Computed values

TM gives Ag6Bi2C4O16S [Fd-3, cubic] (remark: doubtful: it includes the strain energy of another functional's geometry) an enthalpy of formation of -0.84 eV atom⁻¹. PBEsol+DMFT predicts that LiPtVZn [F-43m, cubic] (on the lattice of LiNbPtZn) has a calculated band gap E_g of 0.00 eV.